Task: estimate the r²SCAN result for fcc Cu Σ3(112)[11̄0] symmetrical tilt grain boundary with Pd solute (solute replacing Cu at the GB plane, 0.63 nm² of boundary per solute atom) (remark: this method missed its lab check).
Answer: segregation energy from a substitutional site in bulk Cu (negative if bound) 0.01 eV